First-principles data

* amorphous phase of InGaZnO4 (270 K/ps quench), O atom (bonded to 1 In, 1 Ga and 2 Zn; 3.76 Å from the defect) at an O vacancy holding one H (charge +1; as H on metal; the missing O was bonded to 2 In and 1 Ga; nearest metals Ga at 1.9 Å, In at 2.1 Å, In at 2.5 Å, Ga at 3.5 Å and In at 3.5 Å): LAK on r2SCAN geometries (remark: such values missed their lab check; a learned potential made the glass) quadrupole coupling C_Q of ¹⁷O -2.11 MHz